LiAlS2 (space group I-42d) was studied in r²SCAN, where its bulk modulus B equals 49 GPa.

CuIn₂AsS₂ (space group I4̄m2) was studied in r²SCAN, where its bulk modulus B equals 66 GPa.

LiAg3Sc4S8 (space group R-3m) was studied in r²SCAN, where its bulk modulus B equals 76 GPa.

Within r²SCAN+rVV10, NiP₄F₁₂ (space group I4̄3m) is found to have a bulk modulus B of 7 GPa.

Within r²SCAN, L10 TaIr is found to have a bulk modulus B of 297 GPa.

Within r²SCAN, NbOF₃ (space group Cc) is found to have a bulk modulus B of 34 GPa.

Within r²SCAN, BaLa₄Ti₄O₁₅ (space group P3̄) is found to have a bulk modulus B of 144 GPa.

Within r²SCAN+U, MnScO3 (space group P63cm) is found to have a bulk modulus B of 188 GPa.

Within r²SCAN, YAs (space group P6₃/mmc) is found to have a bulk modulus B of 81 GPa.

Within r²SCAN+U, CuZnVO4 (space group C2221) is found to have a bulk modulus B of 72 GPa.

LaCuAsO (space group P4/nmm) was studied in r²SCAN, where its bulk modulus B equals 84 GPa.

Cu₇Ag (space group Fm3̄m) was studied in r²SCAN, where its bulk modulus B equals 152 GPa.

Within r²SCAN, Sb₂O₃F₃ (space group R32) is found to have a bulk modulus B of 43 GPa.

Within GGA-PBEsol, Ra₃Bi₄O₁₂ (space group P4/mmm) is found to have a bulk modulus B of 105 GPa.

Within r²SCAN, ZrO (space group Pm-3m) is found to have a bulk modulus B of 188 GPa.

Within r²SCAN, MgZnGe₂As₄ (space group I4̄) is found to have a bulk modulus B of 64 GPa.

Sc₅GeTe₄ (space group I4/m) was studied in r²SCAN, where its bulk modulus B equals 65 GPa.

Within r²SCAN+U, NiB₄O₇ (space group Cmcm) is found to have a bulk modulus B of 236 GPa.

Within r²SCAN, CuAl₄ (space group Cmmm) is found to have a bulk modulus B of 93 GPa.

SnAs2S2 (space group R-3m) was studied in r²SCAN+rVV10, where its bulk modulus B equals 33 GPa.

Y₂Fe₃Al (space group R3̄m) was studied in r²SCAN, where its bulk modulus B equals 85 GPa.

Sc2GaAl (space group Fm-3m) was studied in r²SCAN+rVV10, where its bulk modulus B equals 83 GPa.

Within r²SCAN+U, YNi4In3O14 (space group R-3m) is found to have a bulk modulus B of 222 GPa.

W₃TeO₁₂ (space group R3̄) was studied in r²SCAN+U, where its bulk modulus B equals 70 GPa.